DFT results

Q: What does PBE give for tetragonal ordered Ge2.5Si0.5N4 [I-4, No. 82]?
A: The theoretical smallest direct gap is 2.554 eV.